First-principles data

Within r2SCAN+rVV10, Fe in place of Ti at the head-to-tail 90° domain wall on (101) in tetragonal PbTiO3 (charge -1, defect at (0.5, 0.5, 0.5) of the non-polar parent's cell, one defect per 89 Å² of wall) (remark: not checked against measurements; the periodic cell distorts the wall's potential step; uncorrected for its images' field, which can attract the wall; a lower bound) is found to have a maximum cumulative energy rise as the domain wall passes the defect, easier direction of 0.088 eV and a largest overall uphill energy for the domain wall to get past the defect, harder of the two directions of 0.094 eV.
Within rev-vdW-DF2, N<sub>2</sub>H<sub>4</sub>* dissociation to NH<sub>2</sub>NH* + H* at the (111) surface of iridium (remark: this method missed its lab check) is found to have an intrinsic activation energy of the surface step, from the adsorbed reactant of 0.69 eV and a transition-state energy referenced to the vapor-phase reactant of -1.04 eV.
the reaction cyclo[CH2CHCHCHCHCH]* → C6H6* + H* on Ru(0001) was studied in RPBE//rev-vdW-DF2, where its intrinsic activation energy of the surface step, from the adsorbed reactant equals 0.55 eV.
gas-phase ligand exchange between MoO<sub>2</sub>F<sub>2</sub> and Si<sub>2</sub>H<sub>6</sub> to form MoH(O)<sub>2</sub>F and SiH<sub>3</sub>SiH<sub>2</sub>F was studied in transition-state theory with Eckart tunneling on CCSD(T)//ωB97X-D3(BJ) (remark: not checked against measurements; its basis overbinds saddles with such heavy atoms, so the barrier is probably too low), where its log₁₀ of the rate coefficient in cm³ molecule⁻¹ s⁻¹ at 100 °C in the high-pressure limit equals -23.3, its log₁₀ of the rate coefficient in cm³ molecule⁻¹ s⁻¹ at 200 °C in the high-pressure limit equals -21.4, its log₁₀ of the rate coefficient in cm³ molecule⁻¹ s⁻¹ at 300 °C in the high-pressure limit equals -20.1 and its log₁₀ of the rate coefficient in cm³ molecule⁻¹ s⁻¹ at 400 °C in the high-pressure limit equals -19.2.
A Nb<sub>Te</sub> center in alpha-tellurium(IV) oxide (P4<sub>1</sub>2<sub>1</sub>2) was studied in r2SCAN with HSE06 band edges (remark: such peaks were too low in GaN; this method missed its lab check on levels), where its peak emission energy E<sub>em</sub> for hole capture at charge -1 (if radiative) equals 1.66 eV.
Within scalar-relativistic PBE0, a pair of neutral Ca and Ru atoms in vacuum (lowest-energy state found, zero impact parameter, as a function of c.m. collision energy) (remark: not checked against measurements) is found to have a closest-approach distance at 1 eV of 1.736 angstrom, a closest-approach distance at 3 eV of 1.622 angstrom, a closest-approach distance at 10 eV of 1.452 angstrom, a closest-approach distance at 30 eV of 1.258 angstrom, a closest-approach distance at 100 eV of 1.015 angstrom and a closest-approach distance at 300 eV of 0.802 angstrom.
Within PBEsol ΔSCF on r2SCAN geometries, O on N's site in beta-Si3N4 (P63/m) (charge +1, on the N site with 3 Si at 1.73 Å, atom: Si with 3 N at 1.71 Å and 1 O at 1.80 Å, 1.8 Å from the defect) (remark: such values missed their lab check; the frozen core may make Si's shifts 10 to 20% too large) is found to have a Si 2p core-level shift relative to the perfect crystal of 1.28 eV.
Within PBEsol, polar Pca2₁ Hf<sub>0.5</sub>Zr<sub>0.5</sub>O<sub>2</sub> with cation-site fractions of 6.25% La and 6.25% Ta (one Hf<sub>14</sub>Zr<sub>14</sub>La<sub>2</sub>Ta<sub>2</sub>O<sub>64</sub> quasi-random supercell as a single-domain (001) film, equibiaxial strain of 0%, Voigt axes set with 1 on the long axis and 3 on the polarization vector counted from the fluorite structure) (remark: not checked against measurements) is found to have an elastic stiffness C<sub>11</sub> of 345 GPa, an elastic stiffness C<sub>22</sub> of 375 GPa, an elastic stiffness C<sub>33</sub> of 360 GPa, an elastic stiffness C<sub>23</sub> of 131 GPa, an elastic stiffness C<sub>13</sub> of 112 GPa and an elastic stiffness C<sub>12</sub> of 142 GPa.
As2 Ba1 Cu6 (P4/mmm) (relaxed using the r2SCAN functional) was studied in PBEsol, where its average Fermi velocity equals 6.54 ×10⁵ m/s.
Li on Mg's site next to a vacancy of Mg in MgO (Fm-3m) (in its lowest form at each charge) was studied in HSEsol (remark: the supercell may bias an open shell's anisotropy; not checked against measurements), where its lowest principal value of the force dipole tensor at defect charge q = 0 (positive when it dilates the crystal) equals -2.0 eV, its median of the three elastic dipole tensor eigenvalues for the defect with charge 0 (positive when the crystal tends to expand) equals 6.2 eV and its highest principal component of the elastic dipole tensor, P<sub>max</sub> (charge state 0, positive for expansion of the host) equals 8.6 eV.
the reaction SiCl3I* → SiCl2I* + Cl* on Si-terminated CoSi2(111) was studied in RPBE//rev-vdW-DF2 (remark: the reactant is unbound in this method, so this means little), where its intrinsic activation energy of the surface step, from the adsorbed reactant equals 1.38 eV.
interstitial B at the Σ3 (112)[1-10] symmetric tilt grain boundary in L12 Al3Sc (one solute per 1.64 nm² of boundary area) was studied in PBEsol (remark: not checked against measurements; the cut leaves faces that lie above the crystal's plain ones), where its effect of solute on work of separation, per solute atom, Rice-Wang (positive = cohesion-enhancing, negative = embrittling), ground-state solute site on either fracture surface equals -0.33 eV.
Within PBEsol, Cr3Si-type V<sub>3</sub>As (relaxed using the r2SCAN functional) is found to have a specific Sharvin conductance, (001) plane of 0.310 ×10¹⁵ S/m², a specific Sharvin conductance, (110) plane of 0.317 ×10¹⁵ S/m² and a specific Sharvin conductance, (111) plane of 0.328 ×10¹⁵ S/m².
Within rev-vdW-DF2, the reaction CH3OH* → CH3O* + H* on Mo(110) precovered with 2.3 (Cp) per nm² (1.75 nm² cell) (remark: not checked against measurements) is found to have a ΔE of reaction with adsorbates at infinite separation of -1.53 eV.
the gas-phase reaction InCl2(iPr-amd) → InCl2 + iPr-amd (iPr-amd: N,N'-diisopropylacetamidinato) was studied in a collision-limit estimate on PBE0-D3(BJ) (remark: not checked against measurements), where its log10 of the upper limit to the high-pressure-limit rate constant (s⁻¹) at 200 °C equals -17.2, its log10 of the upper limit to the high-pressure-limit rate constant (s⁻¹) at 300 °C equals -10.6 and its log10 of the upper limit to the high-pressure-limit rate constant (s⁻¹) at 400 °C equals -6.0.
Si_Zn with added H near the a-Al<sub>2</sub>O<sub>3</sub>/a-InGaZn<sub>4</sub>O<sub>7</sub> interface (within non-crystalline InGaZn<sub>4</sub>O<sub>7</sub>, 2.6 Å from interface no. 1) was studied in r²SCAN (remark: one site in one model; one charge is only metastable; the glass itself may hold the carrier; the same calculation in HSE06 missed its lab check), where its E<sub>t</sub> − E<sub>v</sub> (+2/+1), a-InGaZn<sub>4</sub>O<sub>7</sub> equals -0.41 eV.
AlCl3 adsorbed on the clean adatom–rest-atom reconstructed Si(111)-(2×2) surface (undissociated, 0.65 molecules/nm²) was studied in HSE06-D3//r2SCAN+rVV10 (remark: the same calculation in r2SCAN+rVV10 missed its lab check; counts from the monomer, though the vapour can be largely dimers), where its E<sub>ads</sub> (negative for stable adsorption) equals -2.15 eV.
The ligand transfer F* + Hacac → acac* + HF, which hands acac to a top Al atom (originally bonded to 6 F) on six-coordinate site of α-AlF<sub>3</sub>(01-12) (surface unit cell of 1.92 nm²) was studied in RPBE//r2SCAN+rVV10 (remark: not checked against measurements; the product has a lower form), where its reaction energy from the separated reactants to the separated products equals 0.29 eV and its ΔE<sub>des</sub> of the gaseous product equals 0.91 eV.
the gas-phase reaction Ru(C6H6) + Si(OH)4 → RuH(OSi(OH)3)(C6H6) (second reactant: a molecular model of a silanol, in a model with no Si-H; surface modeled: silica) was studied in ωB97M-V//ωB97X-D3(BJ) (ωB97X-V for some structures) (remark: not checked against measurements; another of the model's groups binds in the highest saddle, which may lie too low), where its activation enthalpy at 298 K relative to the separated reactants on the singlet surface equals -19.2 kJ mol⁻¹.
Within ωB97X-D3(BJ), gaseous NHCl2 (name: dichloroamine) is found to have a distance between N and H of 1.018 angstrom, a N(center)–Cl(ligand) distance of 1.731 angstrom, a Cl–N–Cl angle of 110 degrees and a Cl–N–H valence angle of 103 degrees.
strontium-doped Hf<sub>0.5</sub>Zr<sub>0.5</sub>O<sub>2</sub> in the polar Pca2_1 phase, Sr on 3.12% of cation sites with compensating V_O on 1.56% of O sites (one Zr<sub>16</sub>Hf<sub>15</sub>SrO<sub>63</sub> quasi-random supercell as a single-domain (001) film, equibiaxial strain of 0%, Voigt axes set with 1 on the long axis and 3 on the polarization vector counted from the fluorite structure) was studied in r²SCAN (remark: not checked against measurements), where its elastic stiffness C<sub>11</sub> equals 353 GPa, its elastic stiffness C<sub>22</sub> equals 377 GPa, its elastic stiffness C<sub>33</sub> equals 376 GPa, its elastic stiffness C<sub>23</sub> equals 123 GPa, its elastic stiffness C<sub>13</sub> equals 106 GPa and its elastic stiffness C<sub>12</sub> equals 135 GPa.
Within B3LYP-D4/C-PCM with no outer waters, the aqueous species Ge(HPO<sub>4</sub>)(OH)<sub>4</sub>²⁻ (trigonal bipyramidal, singlet, ligand bound by 1 phosphoryl O, protonated at phosphoryl O; ligand, in any protonation state: phosphate) is found to have a r(O–H) for the most positive H of 0.970 angstrom, a zero-point vibrational energy of 217.9 kJ mol⁻¹ and a CN of Ge of 5.
Within r2SCAN ΔSCF on HSE06 geometries, a Ga atom (bonded to 3 N at 1.97 to 2.12 Å and 1 Ga at 2.63 Å; 1.8 Å from the defect's centre; 6.2 Å into the GaN from the interface at the Ga face (0001) of GaN) at an N vacancy (charge -1; 5.9 Å into the GaN from the interface at the N face (000-1) of GaN) in a stack of SiO2 on the polar faces of GaN (remark: atoms' shifts narrowly missed their lab check; one small model of the interface) is found to have a Ga 2p chemical shift relative to the same atom in the absence of the defect of -0.76 eV.
The reaction O-H* + SiH3(NSi2H6) → O-SiH3* + disilazane on methylated amorphous SiO2 (a model of SiOCH), with 2.8 Si-CH3 and 1.4 OH per nm² (1.45 nm² cell, gas at 10 Pa) was studied in transition-state theory on HSE06-D3(BJ)//r2SCAN+rVV10 (remark: r2SCAN+rVV10 missed its lab check on sticking probabilities; one patch of a glass that a learned potential made; the slab may have a lower form), where its Arrhenius E<sub>a</sub> of the reaction from the adsorbed state at 250 °C equals 0.97 eV, its log10 of the forward rate constant from the adsorbed state (s⁻¹) at 250 °C equals 1.9, its log k<sub>b</sub> (base 10, backward reaction, s⁻¹) at 250 °C equals -1.7 and its log10 of the probability of reaction per gas-surface collision at 250 °C equals -8.8.
Ti on Hf's site in a stack of amorphous HfO<sub>2</sub> between Ti<sub>3</sub>AlC(001) electrodes (at interface 1, 2.2 Å away from the last atomic plane of the electrode, bonded to 1×Al and 5×O, 7.2×10¹³ cm⁻²) was studied in HSE06 (remark: one site in one model; includes a false magnetism of the electrode), where its defect-to-electrode electron transfer (Bader charge analysis) equals -0.22 and its titanium Bader charge equals 1.77 e.
An O atom (bonded to 3 In and 1 Zn; to 2 In and 1 Zn without the defect; 1.91 Å from the defect) at an O vacancy holding one H (charge -1; as H on metal; the missing O was bonded to 2 In and 1 Zn; nearest metals In at 1.6 Å, In at 2.1 Å, In at 2.2 Å, Zn at 2.6 Å and Zn at 3.1 Å) in amorphous indium gallium zinc oxide with an atomic ratio of In:Ga:Zn = 3:1:1 was studied in HSE06 on r2SCAN geometries (remark: such values missed their lab check; a learned potential made the glass; it may ionize in a larger cell; metals trap two of the electrons, and in HSE06 such forms are almost never as stable as charge +1), where its ¹⁷O QCC (C_Q) equals 3.79 MHz.
W interstitial migration in hafnium(IV) oxide (Pca2<sub>1</sub>) (path: the lowest for long-range travel along one line, charge +2) was studied in HSE06 (remark: not checked against measurements), where its lowest eigenvalue of the saddle-point elastic dipole tensor relative to the orientation-averaged ground state (positive for lattice expansion) equals -24.8 eV, its second-largest eigenvalue of the migration dipole tensor P<sub>sad</sub> − ⟨P<sub>gs</sub>⟩, ground state averaged over its orientations, positive sign for dilation equals 6.4 eV and its largest principal value of the saddle-point elastic dipole tensor relative to the orientationally averaged ground-state dipole tensor (positive for lattice expansion) equals 9.7 eV.
Within LAK ΔSCF on r2SCAN geometries, an O atom (neighbours Ga at 1.84 Å (which has 4 O), Zn at 1.96 Å (4 O), In at 2.04 Å (4 O); 2.72 Å from the defect) at an O vacancy (charge +2; the missing O was bonded to 2 In and 1 Zn; nearest metals In at 2.3 Å, In at 2.6 Å, Zn at 2.8 Å, Ga at 2.9 Å and Ga at 3.4 Å) in amorphous indium gallium zinc oxide with an atomic ratio of In:Ga:Zn = 3:2:1 (remark: not checked against measurements; a learned potential made the glass; without the cell's charged background, about 0.2 eV higher per unit of positive charge) is found to have an E<sub>B</sub>(O 1s) − ⟨E<sub>B</sub>(O 1s, defect-free film)⟩ of 0.23 eV.
An O atom (bonded to 1 In, 1 Ga and 1 Zn; 2.99 Å from the defect) at an O vacancy holding one H (charge +1; as H on metal; the missing O was bonded to 1 In, 1 Ga and 1 Zn; nearest metals Zn at 1.7 Å, In at 2.1 Å, Ga at 2.5 Å, Ga at 3.0 Å and Zn at 3.6 Å) in amorphous indium gallium zinc oxide with an atomic ratio of In:Ga:Zn = 2:1:1 was studied in HSE06 on r2SCAN geometries (remark: such values missed their lab check; a learned potential made the glass; includes a lasting rearrangement of the glass), where its ¹⁷O QCC (C_Q) equals 4.23 MHz.
Within B3LYP-D4/C-PCM, the first transition state in the aqueous cleavage of the Si-O bond of Si(C2H5)(OH)2-OSiH3 (a cluster model of a low-k film or a silane's monolayer) by H3PO4 (3 further explicit waters, etchant at 1 mol/L, associative path; at this point: Si-O forms and H transfer) is found to have a Si–O distance to the leaving group of 1.632 angstrom, a magnitude of the unstable-mode frequency of 118 cm⁻¹, a d(Si–O) of the forming bond of 2.352 angstrom and an attack angle relative to the bond to the leaving group of 82 degrees.
Within HSE06+rVV10 on r2SCAN+rVV10 geometries, one Bi atom on free-standing monolayer 1H-WSe2 with two neighbouring Se vacancies in the upper face (remark: not checked against measurements) is found to have a through-layer migration barrier for an atom landing on the upper face, relative to its landing site of 6.86 eV and an activation energy for passing through the sheet from below, starting from the landing site of 3.69 eV.
Au1 Ge1 Lu1 (P6<sub>3</sub>mc) (relaxed using the r2SCAN functional) was studied in r2SCAN + Boltzmann transport with a constant relaxation time (remark: this method missed its lab check on Hall coefficients for a constant mean free path; the mean Hall coefficient's sign depends on the scattering that is assumed), where its initial slope dρ_H/dB of the ordinary Hall resistivity for B ∥ a at 295 K (negative if electron-like) equals 129 ×10⁻¹⁰ m³/C, its ordinary weak-field Hall coefficient at 295 K with the field along the c axis (negative for electron-like carriers) equals 148 ×10⁻¹⁰ m³/C and its ordinary Hall coefficient R<sub>0</sub> in the weak-field limit at 295 K, averaged over directions (negative for electron-like carriers) equals 135 ×10⁻¹⁰ m³/C.